Si6Ge5Sn (space group Cm), +1.5% shear strain between [010] and [100] by DFT-PBE -> E(ε) − E(0) 0.837 meV atom⁻¹, shear stress 0.679 GPa
cubic palladium (Pd) (space group No. 225), under biaxial strain of -3% in the (001) plane by GFN1-xTB (tight binding) -> E(ε) − E(0) 0.694 meV atom⁻¹, average of the two in-plane principal stresses (tension taken as positive) -1.565 GPa
tetragonal sodium manganese arsenide (NaMnAs) (space group No. 129), applied [110]–[001] shear of +6.75% by MACE-MPA-0 (machine-learned potential) (remark: doubtful: it relaxed to a cell whose proportions differ from the given one's by over 8%) -> E(ε) − E(0) 6.474 meV atom⁻¹, shear stress 1.601 GPa
HfSeTe, nanosheet, isotropic in-plane strain of +2.4% by DFT-r2SCAN -> E(ε) − E(0) 10.93 meV atom⁻¹, average in-plane stress σ_2D (+ tensile, − compressive) 1.755 N/m
rhombohedral ordered ZnS0.5Se0.5 (space group No. 160), +0.75% axial strain in the [1-100] direction by PET-OMAD-S+D3(BJ) (machine-learned potential) -> E(ε) − E(0) 0.333 meV atom⁻¹, uniaxial tensile stress (negative in compression) 0.676 GPa
trigonal HgZn2SeTe2 (space group No. 156), under biaxial strain of +3% in the (10-10) plane by PET-OMAD-S (machine-learned potential) -> E(ε) − E(0) 12.56 meV atom⁻¹, average of the two in-plane principal stresses (tension taken as positive) 2.320 GPa
orthorhombic boron nitride (BN) (space group No. 42), under biaxial strain of +1.2% in the (010) plane by rev-vdW-DF2 -> E(ε) − E(0) 8.193 meV atom⁻¹, average of the two in-plane principal stresses (tension taken as positive) 12.20 GPa
orthorhombic titanium nickel germanide (TiNiGe) (space group No. 62), biaxially strained by +2.4% in the (010) plane, cell otherwise fixed by DFT-PBEsol -> E(ε) − E(0) 16.06 meV atom⁻¹, average of the two in-plane principal stresses (tension taken as positive) 8.447 GPa
CdHgTe2 (space group Pmc21), +2.4% uniaxial strain along [100] by DFT-PBEsol -> E(ε) − E(0) 2.134 meV atom⁻¹, uniaxial tensile stress (negative in compression) 0.876 GPa
monoclinic In3GaP2As2 (space group No. 8), under biaxial strain of +0.8% in the (010) plane by DFT-PBE -> E(ε) − E(0) 1.180 meV atom⁻¹, average of the two in-plane principal stresses (tension taken as positive) 0.920 GPa
trigonal CuP2BiSe6 (space group No. 163), +0.75% axial strain in the [11-20] direction by MACE-MPA-0+D3(BJ) (machine-learned potential) -> E(ε) − E(0) -0.801 meV atom⁻¹, uniaxial tensile stress (negative in compression) 0.115 GPa
orthorhombic indium gallium aluminum phosphide (In3GaAlP5) (space group No. 44), applied [100]–[010] shear of +3.6% by SevenNet-0 (machine-learned potential) -> E(ε) − E(0) 2.381 meV atom⁻¹, shear stress 0.882 GPa